LDA on r²SCAN+rVV10 geometries gives a Pca2_1 Hf0.5Zr0.5O2 (111) slab in vacuum (6 cation layers) (polar axis c, Hf and Zr in alternate planes, with 1 × (OH⁻ added on the positive face and H⁺ added on the negative face), doped with 1 Ge for Hf per 45 Å² cell, dopants in the middle layers) (remark: not checked against measurements; sensitive to the arrangement of H; its sign can depend on which middle layer the dopants took) a change on doping in the vacuum-level step (polarization's positive face minus polarization's negative face) of 0.26 eV.
LAK on r²SCAN geometries predicts that an O atom (bonded to 2 Ga and 1 Zn; 2.82 Å from the defect) at an O vacancy holding one H (charge -1; as H on metal; the missing O was bonded to 1 In, 1 Ga and 2 Zn; nearest metals Ga at 1.9 Å, Zn at 2.1 Å, In at 2.4 Å, Zn at 2.6 Å and In at 3.3 Å) in amorphous oxide with a metal composition of In:Ga:Zn = 1:1:4 (remark: such values missed their lab check; a learned potential made the glass; it may ionize in a larger cell; metals trap two of the electrons, and in HSE06 such forms are almost never as stable as charge +1) has a quadrupole coupling C_Q of ¹⁷O of 3.77 MHz.
r2SCAN meta-GGA predicts that the B interstitial (B_i) in cubic ZrC (zirconium carbide) [Fm-3m, cubic] (most favorable position, B surrounded by 3 C and 1 Zr atoms) has a vibrational energy ħω of B in the fixed host (lowest of three modes) of 78 meV, a vibrational energy ħω of B in the fixed host (middle of three modes) of 78 meV and a vibrational energy ħω of B in the fixed host (highest of three modes) of 93 meV.
r2SCAN meta-GGA predicts that an O atom (bonded to 1 Ga and 3 Zn; to 1 In, 1 Ga and 2 Zn without the defect; 3.68 Å from the defect) at interstitial H (charge -1; as a hydroxyl; nearest metals Zn at 2.7 Å, Ga at 2.7 Å, Ga at 2.9 Å, In at 2.9 Å and Ga at 3.2 Å) in amorphous oxide with a metal composition of In:Ga:Zn = 1:3:2 (remark: such values missed their lab check; a learned potential made the glass; metals trap two of the electrons, and in HSE06 such forms are almost never as stable as charge +1) has a quadrupole coupling C_Q of ¹⁷O of -4.21 MHz and a field-gradient asymmetry η of 0.14.